DFT results

AlB2-type zirconium diboride [P6/mmm, no. 191]
functional: LDA
heat of formation: -1.1 eV atom⁻¹
experimental value: formation enthalpy -322.59 kJ/mol (298 K)

AgInSTe [R3m]
functional: r2SCAN
heat of formation: -0.3 eV atom⁻¹

CaUSi$_4$ [I$\bar{4}$m2, no. 119], (1,1) superlattice
functional: PBEsol
heat of formation: -0.3 eV atom⁻¹

Zr$_4$CuP [P4/mcc, no. 124]
functional: r2SCAN
heat of formation: -0.6 eV atom⁻¹